Calculated properties

Within r²SCAN, electron self-trapping in monoclinic CaAl2SiO6 (space group Cc, No. 9) is found to have an energy gain upon self-trapping of 0.59 eV, a trap level below the conduction band edge of 3.29 eV, a lattice distortion energy of 2.70 eV and an activation energy for hopping of 0.59 eV.